1. a 4-layer stack of WSe2 in AbA CaC BcB CbC stacking, sites lettered from the bottom, anions in capitals: optB86b-vdW (remark: not checked against measurements) mean electrostatic potential at layer 2's atoms minus layer 1's (from the bottom) 58.4 mV, mean electrostatic potential at layer 3's atoms minus layer 2's (from the bottom) 49.9 mV, mean electrostatic potential at layer 4's atoms minus layer 3's (from the bottom) -8.3 mV
2. WS2 (3 layers, stacking AbA/CaC/AbA), sites lettered from the bottom, anions in capitals: r2SCAN+rVV10 (remark: not checked against measurements) mean electrostatic potential at layer 2's atoms minus layer 1's (from the bottom) 60.1 mV, electron transfer upward from layer 1 to layer 2 -1.73 ×10¹² cm⁻², mean electrostatic potential at layer 3's atoms minus layer 2's (from the bottom) -60.1 mV, electron transfer upward from layer 2 to layer 3 1.73 ×10¹² cm⁻²